Computed values

crystal & theory & remark & result \\
\hline
the gas-phase reaction NiF2 + H2 → NiHF + HF & r2SCAN-D4//PBE0-D3(BJ) & not checked against measurements & reaction enthalpy at 298 K 100.9 kJ/mol \\
the gas-phase reaction InMe2Cl + HF → InMeFCl + CH4 & r2SCAN-D4//PBE0-D3(BJ) & not checked against measurements & reaction enthalpy at 298 K -90.6 kJ/mol \\
gas-phase reaction Hf(NMe2)3(NEt2) → Hf(NHEt)(NMe2)3 + C2H4 & PBE0-D3(BJ) & not checked against measurements & reaction enthalpy at 298 K 93.7 kJ/mol; reaction entropy at 298 K and 1 bar 178 J/(mol K) \\
the gas-phase ligand exchange MoO2Cl2 + Al(C2H5)3 → MoO2(C2H5)Cl + Al(C2H5)2Cl & PW6B95-D3(BJ)//ωB97X-D3(BJ) & not checked against measurements & reaction enthalpy at 298 K -66.7 kJ/mol \\
gas-phase protolysis CoCp(CO)2 + HCOOH → Co(HCOO)(CO)2 + CpH & ωB97M-V//ωB97X-D3(BJ) & this method missed its lab check on transition metals' reaction enthalpies & reaction enthalpy at 298 K 46.1 kJ/mol; Gibbs energy of reaction at 100 °C and 1 bar 32.4 kJ/mol; Gibbs energy of reaction at 200 °C and 1 bar 29.0 kJ/mol; Gibbs energy of reaction at 300 °C and 1 bar 25.6 kJ/mol; Gibbs energy of reaction at 400 °C and 1 bar 22.2 kJ/mol \\
gas-phase reaction MoCp2Cl2 → MoCpCl2 + Cp & RPBE//PBE0-D3(BJ) & not checked against measurements & reaction enthalpy at 298 K 176.1 kJ/mol \\
gas-phase ligand-exchange reaction TaF$_5$ + SiH(CH$_3$)$_3$ → TaHF$_4$ + SiF(CH$_3$)$_3$ & CCSD(T)//ωB97X-D3(BJ) & not checked against measurements & reaction enthalpy at 298 K 17.4 kJ/mol \\
gas-phase reaction SiH3OCH(CH3)2 → CH3CHCH2 + SiH3OH & ωB97M(2)//PBE0-D3(BJ) & not checked against measurements & reaction enthalpy at 298 K 63.6 kJ/mol \\